Calculated properties

Fe2(OH)3Cl in P21/c by r2SCAN+U => net spin moment 0.00 μB/atom
Nb2RhPt in I4/mmm by DFT-r2SCAN => Nb 4d orbital occupancy per atom 4.2, occupied Nb 4d band center relative to the Fermi level -2.47 eV, Rh 4d orbital occupancy per atom 8.2, occupied Rh 4d band center relative to the Fermi level -2.93 eV, Pt 5d orbital occupancy per atom 8.8, occupied Pt 5d band center relative to the Fermi level -4.15 eV
CsNa2Au3Sb2 in R-3m by r2SCAN+rVV10 => density of states effective mass for electrons 0.57 m_0, N_c at 300 K 1.1e+19 per cm³, spacing of the two lowest CBs 0.66 eV, hole effective mass 0.22 m_0, hole DOS effective mass 0.49 m_0, effective valence band density of states (300 K) 8.7e+18 per cm³
Sc5Rh4Ga in P4/mmm by DFT-r2SCAN => ħω_p 3.63 eV, v_F,rms 5.17 ×10⁵ m/s, resistivity–mean free path product (ρλ) 20.5 ×10⁻¹⁶ Ω m², smallest principal plasma frequency 3.60 eV, largest intraband plasma frequency 3.70 eV, ρλ product along the best axis 19.3 ×10⁻¹⁶ Ω m²
Sr2Cu4AuSb3 in P-4m2 by DFT-r2SCAN => mean net atomic charge of Sr from Bader analysis 1.43 e, mean net atomic charge of Cu from Bader analysis -0.08 e, mean net atomic charge of Au from Bader analysis -0.71 e, mean net atomic charge of Sb from Bader analysis -0.61 e
Gd2O2(CO3) in Cmcm by DFT-r2SCAN => m*_h,∥c 1.2 m_0, hole effective mass along the b axis 2.2 m_0, m_h* (∥ a) 4.0 m_0
BaSCl in Immm by r2SCAN+rVV10 => electron effective mass along the b axis 0.24 m_0, electron m* (∥ a) 3.7 m_0
Y4AgAl12 in Im-3m by DFT-r2SCAN => modulus of rigidity (G) 56.7 GPa, elastic modulus (E) 138 GPa, ν 0.22, theoretical density 4.00 g/cm^3, modulus of hydrostatic compression 82.0 GPa, A^U 0.01
C19H16BrP in P21 by DFT-HSE06 => theoretical lowest direct bandgap 3.37 eV, theoretical E_g^SOC 3.37 eV
Y2IrGa6 in C2/m by DFT-r2SCAN => density of states at the Fermi energy 0.41 per eV per atom
Rb2AlPu3O12 in R-3m by DFT-r2SCAN => conduction-band effective mass parallel to the ab plane 4.8 m_0, m_e* along c 11 m_0
Tb2CdGe2 in P4/mbm by DFT-r2SCAN => interband contribution to ε_2 at 0.5 eV 23, interband contribution to ε_2 at 0.75 eV 20, interband contribution to ε_2 at 1 eV 18, interband contribution to ε_2 at 1.25 eV 19, interband contribution to ε_2 at 1.5 eV 19, interband contribution to ε_2 at 2 eV 19